Relaxed structures from a DFT study of these cases:
- the etch step (*Ge)2(*GeCl)SiCl + Cl2(g) → (*Ge)2SiCl2 + *GeCl2 (Cl2 breaking the Si-Ge dimer bond) on Si0.5Ge0.5(100)-(2×1), with one Cl on each dimer atom
- the etch step Cl2(g) → Cl (held as an anion, near the surface but with no covalent bond to it) + Cl (on the site's neighbour Ge and the site's own Si), with the surface's Ge-Si (the named bond) parted (the first reaction of Cl2 near the Si-Ge dimer bond of (*Ge)2(*GeCl)SiCl) on Si0.5Ge0.5(100)-(2×1), with one Cl on each dimer atom

They can include metastable forms, forms that only their symmetry keeps from distorting, and reference structures, such as a clean host or a free molecule. Many lattices were held, and may come from another functional. Learned potentials proposed many of the starting structures, and made any amorphous part.

A slab (10 Cl, 28 Ge, 16 H and 28 Si atoms), relaxed in r2SCAN+rVV10 with the first 32 atoms held:
82
Lattice="11.0667 0 0 0 11.0667 0 0 0 27.5" pbc="T T F"
H 3.596 0.844 6.008
H 9.13 0.837 6.005
H 4.705 1.918 6.013
H 10.255 1.961 6.027
H 0.814 3.578 6.035
H 6.37 3.603 6.013
H 1.926 4.693 6.019
H 7.489 4.716 6.039
H 9.122 6.337 6.039
H 3.593 6.367 6
H 4.722 7.495 6.027
H 10.248 7.492 6.04
H 0.82 9.111 6.042
H 6.348 9.117 6.04
H 1.931 10.231 6.012
H 7.464 10.232 6.009
Ge 2.767 0 6.954
Ge 8.3 0 6.954
Si 0 2.767 6.954
Ge 5.533 2.767 6.954
Ge 2.767 5.533 6.954
Si 8.3 5.533 6.954
Si 0 8.3 6.954
Si 5.533 8.3 6.954
Si 1.383 1.383 8.337
Ge 6.917 1.383 8.337
Si 4.15 4.15 8.337
Ge 9.683 4.15 8.337
Si 1.383 6.917 8.337
Si 6.917 6.917 8.337
Ge 4.15 9.683 8.337
Ge 9.683 9.683 8.337
Si 2.722 2.808 9.666
Si 0.05 5.515 9.7
Ge 5.535 5.534 9.721
Ge 2.753 8.281 9.741
Si 8.256 8.299 9.683
Si 5.547 11.048 9.713
Ge 0.003 0.043 9.761
Ge 8.331 2.743 9.785
Ge 4.11 1.384 10.987
Ge 9.659 6.897 10.993
Si 1.364 4.125 11.121
Si 6.936 4.166 11.068
Si 1.399 9.701 11.069
Si 9.715 1.398 11.222
Ge 4.159 6.919 11.219
Ge 6.902 9.661 11.162
Ge 5.533 2.775 12.374
Si 8.274 5.542 12.382
Ge 11.049 8.323 12.379
Si 2.768 11.054 12.38
Si 0.035 2.763 12.564
Ge 2.724 5.487 12.602
Si 5.536 8.304 12.643
Ge 8.336 11.057 12.622
Si 1.432 1.294 13.823
Ge 6.829 1.412 13.933
Ge 4.216 4.097 13.947
Ge 9.652 4.224 13.864
Si 6.97 6.847 13.861
Ge 1.288 6.958 13.935
Si 9.765 9.624 13.916
Si 4.101 9.768 13.853
Si 5.01 0.44 15.138
Ge 3.265 2.178 15.123
Ge 7.757 3.324 15.14
Si 6.037 5.097 15.135
Ge 8.811 7.773 15.116
Ge 2.237 8.888 15.1
Si 0.468 10.622 15.088
Si 10.544 6.022 15.165
Cl 11.035 0.133 16.983
Cl 5.555 5.631 17.049
Cl 11.015 5.48 17.074
Cl 8.264 8.306 17.138
Cl 2.801 8.4 17.149
Cl 5.498 10.992 17.054
Cl 2.712 2.678 17.158
Cl 8.255 2.833 17.19
Cl 0.461 8.383 19.191
Cl 9.986 8.265 20.455

A slab (10 Cl, 28 Ge, 16 H and 28 Si atoms), relaxed in r2SCAN+rVV10 with the first 32 atoms held:
82
Lattice="11.0667 0 0 0 11.0667 0 0 0 27.5" pbc="T T F"
H 3.596 0.844 6.008
H 9.13 0.837 6.005
H 4.705 1.918 6.013
H 10.255 1.961 6.027
H 0.814 3.578 6.035
H 6.37 3.603 6.013
H 1.926 4.693 6.019
H 7.489 4.716 6.039
H 9.122 6.337 6.039
H 3.593 6.367 6
H 4.722 7.495 6.027
H 10.248 7.492 6.04
H 0.82 9.111 6.042
H 6.348 9.117 6.04
H 1.931 10.231 6.012
H 7.464 10.232 6.009
Ge 2.767 0 6.954
Ge 8.3 0 6.954
Si 0 2.767 6.954
Ge 5.533 2.767 6.954
Ge 2.767 5.533 6.954
Si 8.3 5.533 6.954
Si 0 8.3 6.954
Si 5.533 8.3 6.954
Si 1.383 1.383 8.337
Ge 6.917 1.383 8.337
Si 4.15 4.15 8.337
Ge 9.683 4.15 8.337
Si 1.383 6.917 8.337
Si 6.917 6.917 8.337
Ge 4.15 9.683 8.337
Ge 9.683 9.683 8.337
Si 2.722 2.807 9.666
Si 0.05 5.515 9.699
Ge 5.534 5.535 9.721
Ge 2.752 8.282 9.741
Si 8.255 8.3 9.683
Si 5.546 11.048 9.713
Ge 0.002 0.044 9.76
Ge 8.33 2.745 9.786
Ge 4.111 1.384 10.989
Ge 9.659 6.898 10.991
Si 1.363 4.124 11.121
Si 6.935 4.167 11.069
Si 1.398 9.703 11.068
Si 9.714 1.399 11.223
Ge 4.158 6.92 11.219
Ge 6.902 9.663 11.164
Ge 5.534 2.775 12.376
Si 8.275 5.543 12.382
Ge 11.049 8.325 12.379
Si 2.769 11.055 12.38
Si 0.035 2.763 12.566
Ge 2.723 5.487 12.6
Si 5.535 8.304 12.643
Ge 8.337 11.058 12.624
Si 1.434 1.294 13.824
Ge 6.83 1.414 13.936
Ge 4.215 4.098 13.947
Ge 9.651 4.224 13.866
Si 6.97 6.847 13.859
Ge 1.289 6.961 13.933
Si 9.766 9.625 13.916
Si 4.101 9.769 13.853
Si 5.013 0.439 15.139
Ge 3.267 2.177 15.125
Ge 7.757 3.326 15.145
Si 6.035 5.101 15.136
Ge 8.81 7.775 15.116
Ge 2.239 8.888 15.1
Si 0.469 10.622 15.088
Si 10.544 6.026 15.162
Cl 11.037 0.135 16.982
Cl 5.55 5.639 17.048
Cl 11.013 5.483 17.072
Cl 8.256 8.307 17.136
Cl 5.505 10.988 17.053
Cl 2.711 2.673 17.16
Cl 8.255 2.849 17.197
Cl 2.801 8.402 17.15
Cl 0.46 8.37 19.19
Cl 10.001 8.213 20.47

A slab (10 Cl, 28 Ge, 16 H and 28 Si atoms), relaxed in r2SCAN+rVV10 with the first 32 atoms held:
82
Lattice="11.0667 0 0 0 11.0667 0 0 0 27.5" pbc="T T F"
H 3.596 0.844 6.008
H 9.13 0.837 6.005
H 4.705 1.918 6.013
H 10.255 1.961 6.027
H 0.814 3.578 6.035
H 6.37 3.603 6.013
H 1.926 4.693 6.019
H 7.489 4.716 6.039
H 9.122 6.337 6.039
H 3.593 6.367 6
H 4.722 7.495 6.027
H 10.248 7.492 6.04
H 0.82 9.111 6.042
H 6.348 9.117 6.04
H 1.931 10.231 6.012
H 7.464 10.232 6.009
Ge 2.767 0 6.954
Ge 8.3 0 6.954
Si 0 2.767 6.954
Ge 5.533 2.767 6.954
Ge 2.767 5.533 6.954
Si 8.3 5.533 6.954
Si 0 8.3 6.954
Si 5.533 8.3 6.954
Si 1.383 1.383 8.337
Ge 6.917 1.383 8.337
Si 4.15 4.15 8.337
Ge 9.683 4.15 8.337
Si 1.383 6.917 8.337
Si 6.917 6.917 8.337
Ge 4.15 9.683 8.337
Ge 9.683 9.683 8.337
Si 2.723 2.806 9.666
Si 0.049 5.515 9.699
Ge 5.536 5.533 9.722
Ge 2.753 8.283 9.742
Si 8.256 8.299 9.682
Si 5.545 11.049 9.712
Ge 0.004 0.043 9.761
Ge 8.331 2.743 9.786
Ge 4.109 1.382 10.989
Ge 9.658 6.897 10.992
Si 1.365 4.125 11.12
Si 6.934 4.163 11.069
Si 1.398 9.702 11.072
Si 9.715 1.398 11.223
Ge 4.162 6.921 11.22
Ge 6.903 9.663 11.161
Ge 5.533 2.772 12.376
Si 8.274 5.54 12.381
Ge 11.048 8.321 12.382
Si 2.769 11.053 12.383
Si 0.039 2.763 12.563
Ge 2.725 5.488 12.599
Si 5.538 8.307 12.644
Ge 8.338 11.055 12.623
Si 1.433 1.294 13.826
Ge 6.833 1.413 13.934
Ge 4.216 4.097 13.946
Ge 9.654 4.222 13.863
Si 6.97 6.845 13.859
Ge 1.297 6.965 13.935
Si 9.768 9.626 13.922
Si 4.1 9.766 13.857
Si 5.015 0.438 15.135
Ge 3.268 2.176 15.125
Ge 7.761 3.323 15.145
Si 6.037 5.097 15.137
Ge 8.82 7.761 15.108
Ge 2.244 8.885 15.116
Si 0.476 10.618 15.092
Si 10.558 6.017 15.162
Cl 11.05 0.122 16.992
Cl 5.544 5.632 17.048
Cl 5.515 10.975 17.045
Cl 11.024 5.477 17.073
Cl 8.224 8.277 17.135
Cl 2.719 2.684 17.158
Cl 8.268 2.839 17.194
Cl 2.745 8.405 17.169
Cl 10.536 8.401 19.228
Cl 0.972 8.635 20.522

A slab (10 Cl, 28 Ge, 16 H and 28 Si atoms), relaxed in r2SCAN+rVV10 with the first 32 atoms held:
82
Lattice="11.0667 0 0 0 11.0667 0 0 0 27.5" pbc="T T F"
H 3.596 0.844 6.008
H 9.13 0.837 6.005
H 4.705 1.918 6.013
H 10.255 1.961 6.027
H 0.814 3.578 6.035
H 6.37 3.603 6.013
H 1.926 4.693 6.019
H 7.489 4.716 6.039
H 9.122 6.337 6.039
H 3.593 6.367 6
H 4.722 7.495 6.027
H 10.248 7.492 6.04
H 0.82 9.111 6.042
H 6.348 9.117 6.04
H 1.931 10.231 6.012
H 7.464 10.232 6.009
Ge 2.767 0 6.954
Ge 8.3 0 6.954
Si 0 2.767 6.954
Ge 5.533 2.767 6.954
Ge 2.767 5.533 6.954
Si 8.3 5.533 6.954
Si 0 8.3 6.954
Si 5.533 8.3 6.954
Si 1.383 1.383 8.337
Ge 6.917 1.383 8.337
Si 4.15 4.15 8.337
Ge 9.683 4.15 8.337
Si 1.383 6.917 8.337
Si 6.917 6.917 8.337
Ge 4.15 9.683 8.337
Ge 9.683 9.683 8.337
Si 2.729 2.801 9.678
Si 0.058 5.506 9.697
Ge 5.539 5.526 9.721
Ge 2.751 8.285 9.737
Si 8.249 8.307 9.678
Si 5.539 11.056 9.723
Ge 0.008 0.041 9.76
Ge 8.328 2.745 9.783
Ge 4.111 1.384 11.029
Ge 9.657 6.896 10.964
Si 1.368 4.121 11.13
Si 6.926 4.149 11.079
Si 1.413 9.711 11.075
Si 9.72 1.406 11.209
Ge 4.156 6.917 11.202
Ge 6.898 9.669 11.165
Si 8.275 5.549 12.35
Ge 11.042 8.317 12.342
Ge 5.532 2.777 12.434
Si 2.764 11.053 12.429
Ge 8.332 0.021 12.611
Si 0.034 2.757 12.57
Ge 2.737 5.488 12.602
Si 5.509 8.309 12.627
Ge 9.602 4.213 13.825
Si 6.92 6.809 13.793
Si 9.808 9.669 13.847
Si 1.426 1.307 13.876
Ge 1.309 7.01 13.888
Si 4.11 9.757 13.898
Ge 6.843 1.403 13.994
Ge 4.195 4.102 14.009
Ge 8.546 8.038 15.03
Ge 2.24 8.884 15.144
Si 0.472 10.614 15.117
Si 5.016 0.43 15.183
Ge 3.284 2.147 15.177
Ge 7.759 3.339 15.184
Si 6.034 5.107 15.164
Si 10.941 5.64 15.177
Cl 1.034 4.424 16.291
Cl 7.487 9.065 16.592
Cl 9.83 6.755 16.664
Cl 10.964 0.023 17.016
Cl 5.624 5.72 17.064
Cl 5.302 0.092 17.173
Cl 8.399 3 17.213
Cl 2.655 8.302 17.175
Cl 2.948 2.362 17.309
Cl 10.79 5.941 18.876

A slab (10 Cl, 28 Ge, 16 H and 28 Si atoms), relaxed in r2SCAN+rVV10 with the first 32 atoms held:
82
Lattice="11.0667 0 0 0 11.0667 0 0 0 27.5" pbc="T T F"
H 3.596 0.844 6.008
H 9.13 0.837 6.005
H 4.705 1.918 6.013
H 10.255 1.961 6.027
H 0.814 3.578 6.035
H 6.37 3.603 6.013
H 1.926 4.693 6.019
H 7.489 4.716 6.039
H 9.122 6.337 6.039
H 3.593 6.367 6
H 4.722 7.495 6.027
H 10.248 7.492 6.04
H 0.82 9.111 6.042
H 6.348 9.117 6.04
H 1.931 10.231 6.012
H 7.464 10.232 6.009
Ge 2.767 0 6.954
Ge 8.3 0 6.954
Si 0 2.767 6.954
Ge 5.533 2.767 6.954
Ge 2.767 5.533 6.954
Si 8.3 5.533 6.954
Si 0 8.3 6.954
Si 5.533 8.3 6.954
Si 1.383 1.383 8.337
Ge 6.917 1.383 8.337
Si 4.15 4.15 8.337
Ge 9.683 4.15 8.337
Si 1.383 6.917 8.337
Si 6.917 6.917 8.337
Ge 4.15 9.683 8.337
Ge 9.683 9.683 8.337
Si 2.723 2.807 9.666
Si 0.051 5.513 9.7
Ge 5.536 5.533 9.721
Ge 2.753 8.282 9.74
Si 8.258 8.298 9.683
Si 5.546 11.047 9.713
Ge 0.003 0.044 9.761
Ge 8.331 2.743 9.784
Ge 4.11 1.385 10.989
Ge 9.662 6.898 10.994
Si 1.365 4.123 11.123
Si 6.939 4.164 11.069
Si 1.4 9.702 11.069
Si 9.716 1.401 11.223
Ge 4.159 6.921 11.216
Ge 6.905 9.661 11.161
Ge 5.534 2.776 12.374
Si 8.28 5.538 12.382
Ge 11.053 8.323 12.381
Si 2.769 11.056 12.381
Si 0.036 2.764 12.571
Ge 2.723 5.489 12.6
Si 5.536 8.305 12.637
Ge 8.34 11.059 12.621
Si 1.432 1.291 13.83
Si 6.965 6.841 13.849
Si 4.106 9.772 13.849
Ge 6.832 1.413 13.932
Ge 4.215 4.1 13.947
Ge 9.657 4.228 13.876
Ge 1.292 6.962 13.938
Si 9.77 9.627 13.915
Si 5.014 0.443 15.138
Ge 3.266 2.179 15.124
Ge 7.761 3.321 15.142
Si 6.039 5.095 15.136
Ge 8.795 7.78 15.099
Ge 2.261 8.877 15.107
Si 0.482 10.606 15.092
Si 10.54 6.042 15.172
Cl 11.045 0.119 16.999
Cl 5.565 5.62 17.053
Cl 10.994 5.565 17.104
Cl 8.182 8.322 17.1
Cl 2.843 8.382 17.133
Cl 5.497 11.008 17.058
Cl 2.714 2.682 17.16
Cl 8.271 2.831 17.19
Cl 11.028 8.868 19.256
Cl 11.029 7.298 20.482

A slab (10 Cl, 28 Ge, 16 H and 28 Si atoms), relaxed in r2SCAN+rVV10 with the first 32 atoms held:
82
Lattice="11.0667 0 0 0 11.0667 0 0 0 27.5" pbc="T T F"
H 3.596 0.844 6.008
H 9.13 0.837 6.005
H 4.705 1.918 6.013
H 10.255 1.961 6.027
H 0.814 3.578 6.035
H 6.37 3.603 6.013
H 1.926 4.693 6.019
H 7.489 4.716 6.039
H 9.122 6.337 6.039
H 3.593 6.367 6
H 4.722 7.495 6.027
H 10.248 7.492 6.04
H 0.82 9.111 6.042
H 6.348 9.117 6.04
H 1.931 10.231 6.012
H 7.464 10.232 6.009
Ge 2.767 0 6.954
Ge 8.3 0 6.954
Si 0 2.767 6.954
Ge 5.533 2.767 6.954
Ge 2.767 5.533 6.954
Si 8.3 5.533 6.954
Si 0 8.3 6.954
Si 5.533 8.3 6.954
Si 1.383 1.383 8.337
Ge 6.917 1.383 8.337
Si 4.15 4.15 8.337
Ge 9.683 4.15 8.337
Si 1.383 6.917 8.337
Si 6.917 6.917 8.337
Ge 4.15 9.683 8.337
Ge 9.683 9.683 8.337
Si 2.723 2.806 9.667
Si 0.051 5.514 9.698
Ge 5.535 5.534 9.721
Ge 2.753 8.281 9.741
Si 8.256 8.299 9.682
Si 5.546 11.048 9.713
Ge 0.002 0.043 9.761
Ge 8.331 2.743 9.785
Ge 4.111 1.383 10.99
Ge 9.66 6.897 10.99
Si 1.364 4.124 11.121
Si 6.935 4.164 11.067
Si 1.4 9.702 11.069
Si 9.715 1.398 11.223
Ge 4.16 6.921 11.219
Ge 6.903 9.662 11.162
Ge 5.534 2.773 12.377
Si 8.276 5.54 12.377
Ge 11.05 8.321 12.377
Si 2.77 11.052 12.384
Si 0.036 2.763 12.565
Ge 2.724 5.488 12.599
Si 5.536 8.306 12.643
Ge 8.336 11.057 12.624
Si 1.433 1.295 13.825
Ge 6.83 1.412 13.938
Ge 4.215 4.098 13.947
Ge 9.649 4.223 13.863
Si 6.971 6.843 13.853
Ge 1.293 6.964 13.932
Si 9.771 9.627 13.913
Si 4.101 9.766 13.859
Si 5.009 0.44 15.141
Ge 3.265 2.179 15.125
Ge 7.757 3.324 15.145
Si 6.037 5.099 15.134
Ge 8.817 7.768 15.099
Ge 2.241 8.883 15.112
Si 0.475 10.618 15.088
Si 10.553 6.019 15.16
Cl 11.038 0.121 16.985
Cl 5.553 5.643 17.045
Cl 11.031 5.464 17.063
Cl 8.195 8.322 17.11
Cl 5.488 10.992 17.06
Cl 2.719 2.681 17.162
Cl 8.264 2.845 17.196
Cl 2.73 8.396 17.166
Cl 10.477 8.324 19.19
Cl 0.92 8.267 20.497

A slab (10 Cl, 28 Ge, 16 H and 28 Si atoms), relaxed in r2SCAN+rVV10 with the first 32 atoms held:
82
Lattice="11.0667 0 0 0 11.0667 0 0 0 27.5" pbc="T T F"
H 3.596 0.844 6.008
H 9.13 0.837 6.005
H 4.705 1.918 6.013
H 10.255 1.961 6.027
H 0.814 3.578 6.035
H 6.37 3.603 6.013
H 1.926 4.693 6.019
H 7.489 4.716 6.039
H 9.122 6.337 6.039
H 3.593 6.367 6
H 4.722 7.495 6.027
H 10.248 7.492 6.04
H 0.82 9.111 6.042
H 6.348 9.117 6.04
H 1.931 10.231 6.012
H 7.464 10.232 6.009
Ge 2.767 0 6.954
Ge 8.3 0 6.954
Si 0 2.767 6.954
Ge 5.533 2.767 6.954
Ge 2.767 5.533 6.954
Si 8.3 5.533 6.954
Si 0 8.3 6.954
Si 5.533 8.3 6.954
Si 1.383 1.383 8.337
Ge 6.917 1.383 8.337
Si 4.15 4.15 8.337
Ge 9.683 4.15 8.337
Si 1.383 6.917 8.337
Si 6.917 6.917 8.337
Ge 4.15 9.683 8.337
Ge 9.683 9.683 8.337
Si 2.719 2.806 9.663
Si 0.04 5.508 9.701
Ge 5.569 5.512 9.707
Ge 2.726 8.298 9.719
Si 8.262 8.304 9.679
Si 5.548 11.049 9.709
Ge 11.065 0.052 9.783
Ge 8.334 2.742 9.809
Ge 4.112 1.386 10.98
Ge 9.65 6.895 10.997
Si 1.34 4.102 11.116
Si 6.952 4.168 11.117
Ge 4.161 6.919 11.109
Si 1.394 9.704 11.093
Ge 6.927 9.679 11.153
Si 9.717 1.407 11.276
Si 2.745 0.034 12.388
Ge 5.57 2.716 12.387
Si 8.245 5.617 12.44
Ge 0.024 8.247 12.395
Ge 2.804 5.441 12.477
Si 5.456 8.344 12.523
Si 11.059 2.824 12.644
Ge 8.378 11.007 12.686
Ge 1.499 6.937 13.835
Si 6.738 6.867 13.791
Si 4.144 9.835 13.799
Si 1.381 1.29 13.874
Ge 4.184 4.029 13.892
Ge 6.898 1.415 13.998
Ge 9.637 4.396 13.981
Si 9.832 9.503 13.958
Si 5.029 0.471 15.147
Ge 3.257 2.136 15.131
Si 5.905 5.085 15.127
Ge 2.372 8.879 15.056
Si 0.527 10.533 15.13
Ge 7.73 3.401 15.189
Ge 8.252 8.086 15.164
Si 0.097 5.781 15.33
Cl 0.862 4.263 16.436
Cl 7.659 9.635 16.525
Cl 8.275 6.393 16.634
Cl 0.019 7.33 16.733
Cl 5.115 5.514 16.965
Cl 3.123 8.439 17.042
Cl 0.085 11.052 17.058
Cl 5.198 0.14 17.153
Cl 8.187 2.886 17.246
Cl 3.004 2.407 17.277
